Pt₃Ni₂Au [P4/mmm, tetragonal] by GGA-PBEsol => volume 14 Å^3/atom